With revPBE, we obtain for Li2 O2 Pb1 (C2/c, No. 15) (remark: doubtful: it includes the strain energy of another functional's geometry) an enthalpy of formation of -1.36 eV atom⁻¹.
With DFT-PBEsol, we obtain for Ge1 Ni1 Pt3 Si3 (Pm, No. 6) an enthalpy of formation of -0.63 eV atom⁻¹.
Calculations on Ag4 O1 S1 (P-43m, No. 215) with DFT-PBE yield an enthalpy of formation of -0.09 eV atom⁻¹.
Calculations on Ge7 Ni6 Pd2 Si1 (Pm, No. 6) with rSCAN (remark: doubtful: it includes the strain energy of another functional's geometry) yield an enthalpy of formation of -0.31 eV atom⁻¹.
Calculations on Ge1 Si10 Sn1 (Cm, No. 8) with DFT-PBEsol yield an enthalpy of formation of 0.05 eV atom⁻¹.
Calculations on HfTi2Cr2N5 (R3m) with DFT (LDA) (remark: doubtful: it includes the strain energy of another functional's geometry) yield an enthalpy of formation of -1.54 eV atom⁻¹.
Calculations on Pb1 Sn1 (R-3m, No. 166) (initially CuPt-type) with r2SCAN+rVV10 yield an enthalpy of formation of 0.10 eV atom⁻¹.
With DFT-PBEsol, we obtain for O4 Sb1 Ta1 (Cmmm, No. 65) an enthalpy of formation of -2.07 eV atom⁻¹.
Calculations on PtSe2 (Pa-3) with r2SCAN+rVV10 (remark: doubtful: it includes the strain energy of another functional's geometry) yield an enthalpy of formation of -0.23 eV atom⁻¹.
With DFT (LDA), we obtain for Hg1 S1 Te1 Zn1 (R3m, No. 160) an enthalpy of formation of -0.35 eV atom⁻¹.
Calculations on Mo1 Se4 Ta1 (P-6m2, No. 187) with rev-vdW-DF2 yield an enthalpy of formation of -0.73 eV atom⁻¹.
Calculations on Cs1 I2 In1 (P-3m1, No. 164) with DFT-r2SCAN yield an enthalpy of formation of -1.24 eV atom⁻¹.
Calculations on TiPdSi2 (Pmc21) with DFT-PBEsol (remark: doubtful: it includes the strain energy of another functional's geometry) yield an enthalpy of formation of -0.56 eV atom⁻¹.
Calculations on As1 Ca1 Cd1 Cl1 (P-6m2, No. 187) with DFT-PBEsol yield an enthalpy of formation of -1.06 eV atom⁻¹.
Calculations on C1 S1 Tl2 V1 (P-6m2, No. 187) with RPBE (remark: doubtful: it includes the strain energy of another functional's geometry) yield an enthalpy of formation of 0.33 eV atom⁻¹.
With DFT (LDA), we obtain for SrPbTi2O6 (Pmm2) (remark: doubtful: it includes the strain energy of another functional's geometry) an enthalpy of formation of -3.02 eV atom⁻¹.
With DFT-PBE, we obtain for Ge4 Si1 Sn3 (P-43m, No. 215) an enthalpy of formation of 0.06 eV atom⁻¹.
With DFT-PBE, we obtain for Au1 Cl6 Li5 (C2/m, No. 12) (remark: doubtful: it includes the strain energy of another functional's geometry) an enthalpy of formation of -1.50 eV atom⁻¹.
Calculations on 2D layered caesium antimony iodide with DFT-PBE yield an enthalpy of formation of -1.04 eV atom⁻¹.
Calculations on Mn1 Mo1 Ti2 (P2/m, No. 10) with DFT-PBE yield an enthalpy of formation of -0.05 eV atom⁻¹.
Calculations on Ge1 O8 Pb1 Si2 (P3m1, No. 156) with MACE-MPA-0 (machine-learned potential) yield an enthalpy of formation of -1.93 eV atom⁻¹.
With DFT-r2SCAN, we obtain for Sc6GaN7 (R-3m) (remark: doubtful: it includes the strain energy of another functional's geometry) an enthalpy of formation of -1.91 eV atom⁻¹.
Calculations on CuAlO2 (R3m) with DFT-PBE yield an enthalpy of formation of -1.65 eV atom⁻¹.
With PBE+U, we obtain for Co1 O7 Sr3 V1 (Aea2, No. 41) an enthalpy of formation of -2.64 eV atom⁻¹.